GW (G0W0@PBE) gives Bi₂Sr₃O₈ (R3̄m) (with the lattice vectors of Sr₃V₂O₈) a calculated band gap of 3.13 eV.
r2SCAN50 predicts that WO3 (P4/nmm) has a calculated band gap of 4.72 eV. In the lab, WO3 (phase not stated) shows a band gap of 2.8 eV (indirect, approximate).
B3LYP gives SnBaF₆ (Fm3̄m) (-1.6% (111) biaxial strain) a calculated band gap of 8.30 eV.
HSE06+D3(BJ) predicts that Mo₂W₂S₅Te₃ (P3m1) (-1.6% [112̄0] uniaxial strain) has a calculated band gap of 0.49 eV.
r²SCAN predicts that Ag6Sn (R-3m) has a calculated band gap of 0.00 eV.
HSE06 predicts that Zn₅Mg₂Se₂Te₅ (R3m) has a calculated band gap of 1.58 eV.
sX-LDA predicts that CO₂ (P4₂/mnm) (at p = 1 GPa) has a calculated band gap of 7.94 eV.
HSE06 gives SnMnLi₂Se₄ (I4̄) (-1.5% (110) biaxial strain) a calculated band gap of 2.56 eV. Experiment gives unstrained SnMnLi2Se4 (orthorhombic) a band gap of 2.03 eV.
GLLB-SC gives TaZrScO₆ (P4₂nm) (at p = 20 GPa) a calculated band gap of 6.33 eV.
PBEsol gives Co₆NbV (P6̄m2) (with the lattice vectors of VCrCo₆) a calculated band gap of 0.00 eV.
GW (G0W0@PBE) predicts that TiMgO₃ (P4mm) (with the lattice vectors of MgHfO₃) has a calculated band gap of 4.43 eV. Measurements on unstrained TiMgO3 (R-3) find a band gap of 3.7 eV (298 K).
LDA gives spinel In₂CdO₄ (Fd3̄m) (at p = 4 GPa) a calculated band gap of 1.04 eV.
HSE06+D3(BJ) predicts that C20H10N4O2 (P-1) has a calculated band gap of 1.82 eV.
HSE06 predicts that Sn₄PtNiFe₂V₄ (I4̄) (with the lattice vectors of Nb₄Fe₂NiPtSn₄) has a calculated band gap of 0.83 eV.
DD-RSH-CAM gives C₇H₁₀O₅ (P2₁) (at p = 2 GPa) a calculated band gap of 9.30 eV.
HSE06+D3(BJ) gives GaS (Cmcm) a calculated band gap of 2.31 eV. In the lab, GaS (β) shows a band gap of 2.5 eV (indirect).